Relaxed structures from a DFT study of SiH2I adsorbed on Si-terminated tetragonal WSi2(112) precovered with 8.0 Cl per nm²

They can include metastable forms and reference structures, such as a clean host or a free molecule. Learned potentials proposed many of the starting structures, and made any amorphous part.

A slab (Cl10H2ISi61W24), relaxed in rev-vdW-DF2 with the first 48 atoms held:
98
Lattice="12.8777 0 0 -3.2607 9.6582 0 0 0 25" pbc="T T F"
Si 3.079 3.092 6
Si 9.518 3.092 6
Si -0.154 6.311 6
Si 6.285 6.311 6
Si 3.051 9.531 6
Si 9.49 9.531 6
Si 5.51 2.3 6.67
Si 11.949 2.3 6.67
Si 2.276 5.519 6.67
Si 8.715 5.519 6.67
Si -0.957 8.739 6.67
Si 5.482 8.739 6.67
W 1.479 1.485 7.322
W 7.918 1.485 7.322
W 4.685 4.705 7.322
W 11.124 4.705 7.322
W 1.451 7.924 7.322
W 7.89 7.924 7.322
Si 3.887 0.671 7.973
Si 10.326 0.671 7.973
Si 0.654 3.89 7.973
Si 7.093 3.89 7.973
Si 3.86 7.109 7.973
Si 10.299 7.109 7.973
Si 3.085 3.098 8.643
Si 9.524 3.098 8.643
Si -0.148 6.317 8.643
Si 6.29 6.317 8.643
Si 3.057 9.537 8.643
Si 9.496 9.537 8.643
W 5.493 2.283 9.294
W 11.932 2.283 9.294
W 2.26 5.503 9.294
W 8.699 5.503 9.294
W -0.973 8.722 9.294
W 5.465 8.722 9.294
Si 1.462 1.468 9.946
Si 7.901 1.468 9.946
Si 4.668 4.688 9.946
Si 11.107 4.688 9.946
Si 1.435 7.907 9.946
Si 7.874 7.907 9.946
Si 3.893 0.676 10.616
Si 10.332 0.676 10.616
Si 0.66 3.896 10.616
Si 7.099 3.896 10.616
Si 3.866 7.115 10.616
Si 10.304 7.115 10.616
W 3.066 3.085 11.217
W 9.508 3.095 11.237
W 9.492 9.537 11.238
W -0.148 6.315 11.255
W 6.271 6.315 11.282
W 3.057 9.514 11.26
Si 2.298 5.498 11.881
Si 8.71 5.53 11.901
Si 5.508 8.713 11.948
Si -0.955 8.761 11.872
Si 5.478 2.299 12.001
Si 11.947 2.301 12.001
Si 7.887 1.493 12.687
Si 4.657 4.655 12.742
Si 11.122 4.691 12.722
Si 1.424 7.901 12.739
Si 1.452 1.5 12.769
Si 7.87 7.933 12.867
W 10.321 7.152 13.121
W 3.903 0.689 13.192
W 10.363 0.73 13.198
W 0.691 3.943 13.178
W 7.151 3.89 13.161
W 3.834 7.13 13.208
Si 9.514 3.11 13.81
Si 3.07 3.153 13.809
Si -0.27 6.326 13.834
Si 9.491 9.525 13.818
Si 6.515 6.174 13.871
Si 2.964 9.495 13.851
Si 8.985 5.439 14.534
Si 2.03 5.809 14.465
Si -0.996 8.889 14.489
Si 5.227 9.382 14.537
Si 11.113 1.515 15.444
Cl 6.316 3.005 15.421
Cl -0.134 3.113 15.441
Cl 5.015 6.347 15.426
Si 4.569 1.503 15.45
Cl -1.051 8.677 16.549
Cl 1.952 5.874 16.551
Cl 5.273 9.207 16.61
Cl 3.276 2.623 16.706
Cl 9.81 2.572 16.749
Cl 5.375 0.231 16.901
Cl 12.011 0.271 16.874
Si 8.58 5.763 16.862
H 7.963 7.122 16.929
H 7.624 4.75 17.396
I 10.568 5.766 18.307

A slab (Cl10H2ISi61W24), relaxed in rev-vdW-DF2 with the first 48 atoms held:
98
Lattice="12.8777 0 0 -3.2607 9.6582 0 0 0 25" pbc="T T F"
Si 3.079 3.092 6
Si 9.518 3.092 6
Si -0.154 6.311 6
Si 6.285 6.311 6
Si 3.051 9.531 6
Si 9.49 9.531 6
Si 5.51 2.3 6.67
Si 11.949 2.3 6.67
Si 2.276 5.519 6.67
Si 8.715 5.519 6.67
Si -0.957 8.739 6.67
Si 5.482 8.739 6.67
W 1.479 1.485 7.322
W 7.918 1.485 7.322
W 4.685 4.705 7.322
W 11.124 4.705 7.322
W 1.451 7.924 7.322
W 7.89 7.924 7.322
Si 3.887 0.671 7.973
Si 10.326 0.671 7.973
Si 0.654 3.89 7.973
Si 7.093 3.89 7.973
Si 3.86 7.109 7.973
Si 10.299 7.109 7.973
Si 3.085 3.098 8.643
Si 9.524 3.098 8.643
Si -0.148 6.317 8.643
Si 6.29 6.317 8.643
Si 3.057 9.537 8.643
Si 9.496 9.537 8.643
W 5.493 2.283 9.294
W 11.932 2.283 9.294
W 2.26 5.503 9.294
W 8.699 5.503 9.294
W -0.973 8.722 9.294
W 5.465 8.722 9.294
Si 1.462 1.468 9.946
Si 7.901 1.468 9.946
Si 4.668 4.688 9.946
Si 11.107 4.688 9.946
Si 1.435 7.907 9.946
Si 7.874 7.907 9.946
Si 3.893 0.676 10.616
Si 10.332 0.676 10.616
Si 0.66 3.896 10.616
Si 7.099 3.896 10.616
Si 3.866 7.115 10.616
Si 10.304 7.115 10.616
W 3.091 3.103 11.238
W 9.515 3.083 11.225
W -0.16 6.311 11.23
W 9.479 9.518 11.246
W 6.264 6.301 11.273
W 3.065 9.557 11.315
Si 5.516 2.292 11.924
Si 11.967 2.274 11.893
Si 2.275 5.494 11.868
Si -1.004 8.759 11.886
Si 8.704 5.523 12.023
Si 5.482 8.72 12.036
Si 7.966 1.504 12.646
Si 11.106 4.681 12.71
Si 1.368 7.873 12.656
Si 4.647 4.705 12.769
Si 7.944 7.95 12.755
Si 1.358 1.373 12.968
W 3.886 0.689 13.129
W 0.669 3.906 13.115
W 10.4 0.724 13.165
W 7.113 3.907 13.232
W 3.806 7.126 13.163
W 10.39 7.139 13.186
Si 2.939 3.049 13.814
Si 9.519 3.06 13.784
Si -0.167 6.246 13.802
Si 6.441 6.308 13.841
Si 2.773 9.338 13.982
Si 9.395 9.399 14.191
Si 11.879 2.492 14.504
Si 2.193 5.681 14.493
Si -0.738 8.685 14.497
Si 5.287 2.68 14.561
Si 5.036 7.772 15.142
Cl 9.751 6.051 15.414
Cl 6.26 9.576 15.364
Si 8.012 4.555 15.489
Cl 6.504 0.586 15.879
Cl 9.2 9.14 16.303
Cl 4.84 3.23 16.546
Cl 1.937 5.706 16.549
Cl -0.389 8.392 16.533
Cl 8.88 3.025 16.703
Si -0.786 2.754 16.866
H -1.003 4.205 17.146
Cl 7.144 5.591 17.073
Cl 4.666 7.532 17.142
I 1.576 2.254 17.383
H 11.26 1.886 17.738

A slab (Cl10Si60W24), relaxed in rev-vdW-DF2 with the first 48 atoms held:
94
Lattice="12.8777 0 0 -3.2607 9.6582 0 0 0 25" pbc="T T F"
Si 3.079 3.092 6
Si 9.518 3.092 6
Si -0.154 6.311 6
Si 6.285 6.311 6
Si 3.051 9.531 6
Si 9.49 9.531 6
Si 5.51 2.3 6.67
Si 11.949 2.3 6.67
Si 2.276 5.519 6.67
Si 8.715 5.519 6.67
Si -0.957 8.739 6.67
Si 5.482 8.739 6.67
W 1.479 1.485 7.322
W 7.918 1.485 7.322
W 4.685 4.705 7.322
W 11.124 4.705 7.322
W 1.451 7.924 7.322
W 7.89 7.924 7.322
Si 3.887 0.671 7.973
Si 10.326 0.671 7.973
Si 0.654 3.89 7.973
Si 7.093 3.89 7.973
Si 3.86 7.109 7.973
Si 10.299 7.109 7.973
Si 3.085 3.098 8.643
Si 9.524 3.098 8.643
Si -0.148 6.317 8.643
Si 6.29 6.317 8.643
Si 3.057 9.537 8.643
Si 9.496 9.537 8.643
W 5.493 2.283 9.294
W 11.932 2.283 9.294
W 2.26 5.503 9.294
W 8.699 5.503 9.294
W -0.973 8.722 9.294
W 5.465 8.722 9.294
Si 1.462 1.468 9.946
Si 7.901 1.468 9.946
Si 4.668 4.688 9.946
Si 11.107 4.688 9.946
Si 1.435 7.907 9.946
Si 7.874 7.907 9.946
Si 3.893 0.676 10.616
Si 10.332 0.676 10.616
Si 0.66 3.896 10.616
Si 7.099 3.896 10.616
Si 3.866 7.115 10.616
Si 10.304 7.115 10.616
W 3.07 3.086 11.222
W 9.501 3.088 11.224
W 9.489 9.526 11.245
W -0.156 6.314 11.253
W 6.272 6.317 11.28
W 3.055 9.517 11.263
Si 2.302 5.505 11.875
Si 8.71 5.526 11.887
Si -0.955 8.756 11.872
Si 5.474 2.301 12.003
Si 11.949 2.302 12
Si 5.503 8.72 11.961
Si 7.885 1.51 12.653
Si 11.121 4.673 12.731
Si 1.416 7.894 12.745
Si 1.455 1.496 12.772
Si 4.657 4.659 12.773
Si 7.879 7.942 12.852
W 10.331 7.15 13.145
W 3.901 0.682 13.205
W 10.363 0.737 13.213
W 0.703 3.943 13.172
W 7.16 3.9 13.185
W 3.831 7.132 13.185
Si 3.068 3.144 13.814
Si 9.545 3.1 13.791
Si 6.512 6.19 13.843
Si -0.242 6.321 13.822
Si 2.962 9.485 13.848
Si 9.505 9.551 13.827
Si 9.007 5.422 14.395
Si 2.057 5.807 14.465
Si -1.001 8.871 14.513
Si 5.197 9.522 14.581
Cl -0.051 3.08 15.435
Cl 5.091 6.545 15.418
Si 4.558 1.492 15.462
Si 11.135 1.569 15.456
Cl 6.321 2.994 15.45
Cl 2 5.861 16.551
Cl -1.106 8.534 16.565
Cl 3.269 2.617 16.714
Cl 9.922 2.803 16.725
Cl 5.214 9.446 16.657
Cl 5.305 0.187 16.911
Cl 11.937 0.293 16.91
